Computed values

Compound, Space group, System, Functional, Remark, γ_surf [J m-2]
Sr6Nb2O11, P1, (-111) surface, DFT-r2SCAN, perhaps lowered by a distortion, 1.04
Ta6C3N, R3, (01-15) surface, DFT-r2SCAN, -, 3.06
Ba2SiSe4, P21/m, (011) surface, DFT-r2SCAN, -, 0.28
Bi₂SeS₂, R3m, (0001) surface plane, r²SCAN+rVV10, -, 0.15